formula  space group  method  remark  energy of mixing from Zr2Ni and Zr2Fe in the I4/mcm structure [meV/atom]
Zr8FeNi3  P422  LAK  doubtful: it includes the strain energy of another functional's geometry  9.391
Zr4FeNi  I422  BLYP  doubtful: it includes the strain energy of another functional's geometry  12.06